## additional antimony atom in the amorphous AlN matrix, q = -1, E$_{F}$ = E$_{g}$/2 above the VBM, average of the lowest-energy sites of all cells
HSE06 on r²SCAN geometries results
remark: not checked against measurements; a learned potential made the glass
solution energy (against a free Sb atom): 1.49 eV

## TaN (space group P-6m2), Bi on Ta's site, rich limits set by the pure elements or spontaneous vacancies, ignoring other compounds
r2SCAN results
remark: not checked against measurements
solution energy (Ta-rich, Bi from bulk Bi): 7.45 eV
solution energy (N-rich, Bi from bulk Bi): 4.79 eV

## titanium monosilicide (space group Pnma, #62), gallium at the titanium position
r2SCAN results
remark: not checked against measurements
solution energy (against bulk Ga and bulk Ti): 3.85 eV

## PtAl2 (space group Fm-3m), P trapped at a vacancy of Al, P next to 4 Pt and 6 Al, including the vacancy's formation, P taken from PH3 with release of H2, removed Al referred to the pure element
RPBE on rescaled r²SCAN geometries results
remark: not checked against measurements
solution energy (without zero-point energy): 1.01 eV
solution energy (with zero-point energy from r2SCAN): 0.83 eV

## niobium disilicide (space group P6$_{2}$22, #180), gold in an interstitial position
optB86b-vdW on r²SCAN geometries results
remark: not checked against measurements
solution energy (against bulk Au): 3.95 eV

## amorphous Nb2O5, one H2O molecule, at one cell's lowest site, centred 2.37 Å from the nearest atom of the undisturbed glass, closest contact H to O 1.82 Å
r²SCAN on r²SCAN+rVV10 geometries results
remark: not checked against measurements; a learned potential made the glass; for the intact gas, which may also react with the glass
solution energy (from the free gas, negative if bound): -0.66 eV

## dinickel silicide (space group Pnma, #62), hafnium at the nickel position, most favorable crystallographically distinct site
PBEsol on r²SCAN geometries results
remark: not checked against measurements
solution energy (against bulk Hf and bulk Ni): 1.02 eV

## titanium trialuminide (space group I4/mmm, #139), S bound to the Ti vacancy, S coordinated by 3 Ti and 9 Al, one Al displaced from its site onto the Ti sublattice, vacancy formation energy included, S from H$_{2}$S with H$_{2}$ as by-product, removed Ti referenced to elemental Ti
RPBE on rescaled r²SCAN geometries results
remark: not checked against measurements
solution energy (without zero-point energy): 2.33 eV
solution energy (with zero-point energy from r2SCAN): 2.24 eV